Q: What does PBEsol on HSE06 geometries give for Al on C's site next to Mg on C's site in C (Fd-3m) (charge 0, spin 1/2, about Cs symmetry, nucleus: C with 4 C at 1.53 to 1.55 Å, 2.43 Å from the atom with the most spin, mean of 4 alike)?
A: The isotropic HFCC for ¹³C is 8.34 MHz, the ¹³C anisotropic hyperfine parameter b (A∥ = a + 2b) is 2.73 MHz and the spin density integrated over the atom's Voronoi cell is 0.019 electrons.